[DFT-r2SCAN] wurtzite GaN [P63mc], B on Ga's site next to Sn on Ga's site, charge +1, C1 symmetry, atom: the defect's B, with 4 N as neighbours: on-site IFC along the stiffest principal axis (rest of the lattice fixed) = 17.6 eV/Å², on-site force constant along the intermediate principal axis (all other atoms fixed) = 15.6 eV/Å², on-site force constant along the softest direction (all other atoms fixed) = 14.2 eV/Å²